Calculated properties

## Ru2Al3 [I4/mmm], Os2Al3-type structure, in shear on (010) along [100], other stresses relaxed
r²SCAN results
length of the most stretched Ru–Al bond at 17.5% shear strain: 2.713 Å
length of the most stretched Ru–Al bond at 21% shear strain: 2.760 Å